First-principles data

According to r2SCAN, In5GaN5As (Cm, monoclinic) (-2% biaxial strain in the (001) plane) has an average volume per atom of 16.2 Å³/atom. At the BLYP+D3 level, C4H5N3O2 (P1) (at 6 GPa) (remark: doubtful) shows a m_e* of 2.39 m0.